ZrTiSnS6 in P3m1, No. 156 | r²SCAN+D3(BJ) (remark: without LO-TO splitting) | highest zone-center phonon frequency: 375 cm-1
Ti2PdAu in Fm-3m, No. 225, at the lattice parameters of Sc2PdAu | HSE12s | net magnetic moment: 0.8 μB/atom